Computed values

- elementary step AlHI* + * → AlH* + I* on θ-CuAl₂(001) with Al termination: harmonic transition-state theory on r2SCAN+rVV10//rev-vdW-DF2 (remark: the same calculation in rev-vdW-DF2 missed its lab check on barriers) 200 °C forward rate constant, log10(k/s⁻¹) 9.4, 300 °C forward rate constant, log10(k/s⁻¹) 9.9, 400 °C forward rate constant, log10(k/s⁻¹) 10.3, log10 of the site-normalized backward rate constant in s⁻¹ at unit coverages, 300 °C 8.8
- an extra Mo atom in amorphous HfAl2O5, charge 0, mean over cells' lowest sites: r2SCAN+rVV10 on r2SCAN geometries (remark: not checked against measurements; a learned potential made the glass; the glass settled further in some cells) insertion energy relative to bulk Mo 4.12 eV, solution energy (atomic Mo reference) -1.86 eV
- the reaction H2O* → OH* + H* on Si-terminated tetragonal MoSi2(112) precovered with 14.5 O per nm², 1.24 nm² cell: optB88-vdW//rev-vdW-DF2 (remark: the same calculation in rev-vdW-DF2 missed its lab check on clean surfaces' barriers; the surface itself rearranges; the layer has a lower arrangement that the search missed; the barrier may be too high, as the path starts above the reactants' lowest state; the layer rearranges into a higher form than its reference, and a lower one may exist; may include a further rebuilding of the surface) forward barrier E_a,fwd, referenced to the adsorbed reactant 1.50 eV
- reaction MoCp(CO)2(NO)* → MoCp(CO)(NO)* + CO* on Mo(111): harmonic transition-state theory on optB88-vdW//rev-vdW-DF2 (remark: the same calculation in rev-vdW-DF2 missed its lab check on barriers; it probably has a faster way to split) 200 °C forward rate constant, log10(k/s⁻¹) 12.0, 300 °C forward rate constant, log10(k/s⁻¹) 12.3, 400 °C forward rate constant, log10(k/s⁻¹) 12.4, log10 of the site-normalized backward rate constant in s⁻¹ at unit coverages, 300 °C 9.8, log10 of the fraction of gas-phase collisions with the surface that lead to reaction at 300 °C 0.0
- Co in place of one Ta atom 4.6 Å below the Ta(110) surface: rev-vdW-DF2 (remark: a lower magnetic state may have been missed) height of the cobalt atom over the uppermost atoms of the pristine surface -4.63 angstrom, shift of Co from its lattice site 0.05 angstrom, shortest Co–Ta distance 2.78 angstrom, q_Bader(Co) -0.82 e, maximum host-atom displacement Δr_max 0.13 angstrom
- amorphous InGaZnO4, O atom (neighbours Ga at 1.86 Å (which has 4 O), Zn at 1.99 Å (4 O), Zn at 2.03 Å (4 O), In at 2.34 Å (6 O); 2.31 Å from the defect) at interstitial H (charge 0; as H on metal; nearest metals Zn at 1.7 Å, In at 1.9 Å, Ga at 2.8 Å, Zn at 2.8 Å and In at 2.9 Å): DFT-r2SCAN (remark: a learned potential made the glass; the structure isn't a minimum in HSE06; this form is never the stable one in HSE06) s-like net spin within the atom's PAW radius 0.004 electrons, p-orbital spin population in the atom's PAW sphere 0.122 electrons
- amorphous Si₄₀O₇₀ cell representing SiOₓ at x = 1.75, reaction Si-O + HF → Si-F + H-O of one molecule with one Si-O bond, at one 1.62 Å bond picked as typical, with the attacked Si bonded to 4 O, and the leaving O to 2 Si at an angle of 135° to the bond: r2SCAN+rVV10 (remark: the glass is a bond-switching model; the attacked bond doesn't fully break) change in zero-point energy on reaction (from the free molecule and the empty glass) 0.12 eV
- bare TiN(100) slab, reaction WCl5 → WCl4* + Cl* at a full inhibitor layer of acetylacetone (enol) (bound by Hacac → C5H7O2* + ½ H2; 3.4 per nm²), 1.78 nm² cell, gas at 10 Pa: transition-state theory on optB88-vdW//r2SCAN+rVV10 (remark: not checked against measurements; each molecule is taken to wait as the bound ion; the adsorbed precursor is ionized, so this holds only at about one per cell; with estimated vibrations) log10 of the forward rate constant from the adsorbed state (s⁻¹) at 400 °C -2.2
- OH-terminated amorphous Al₂O₃ (7.2 OH nm⁻²), reaction O-H* + MoCl5 → O-MoCl4* + HCl at a full inhibitor layer of HCOOH (bound by HCOOH + OH* → CHO2* + H2O; 4.5 per nm²), 1.11 nm² cell: rev-vdW-DF2//r2SCAN+rVV10 (remark: not checked against measurements; an unconfirmed saddle; one patch of a glass that a learned potential made; other bonds change too; the slab has a lower form) E_TS relative to the separated reactants 1.06 eV, surface reaction barrier starting from the adsorbed state 2.26 eV, ΔE‡ shift of the TS level by the inhibitor (inhibited − uninhibited, best site on each) 2.08 eV
- Lu₅Pt₃ (P6₃/mcm, no. 193), r2SCAN structure: LAK a-axis ρ₀λ figure of merit in the constant-mean-free-path approximation 23.1 ×10⁻¹⁶ Ω m², resistivity–mean free path product for transport along c, constant-λ approximation 12.4 ×10⁻¹⁶ Ω m², ρλ (constant λ, from direction-averaged σ) 18.0 ×10⁻¹⁶ Ω m²
- gaseous ZrFCl2⁻, singlet, anion of: dichlorofluorozirconium: B2GP-PLYP-D3(BJ)//ωB97X-D3(BJ) (remark: a ground state's spin is unsure) ΔE(singlet → triplet) excluding zero-point energy 0.24 eV
- iPr-dad adsorbed on Ni-terminated δ-Ni2Si(100) (axes b < a < c), iPr-dad: 1,4-diisopropyl-1,4-diazabutadiene: rev-vdW-DF2 ΔZPE of adsorption 0.03 eV, sum of net atomic Bader charges over the adsorbate -1.18 e, work function change upon adsorption at one adsorbate per 1.57 nm² -0.94 eV, harmonic ν_max of the adsorbate 3024 cm⁻¹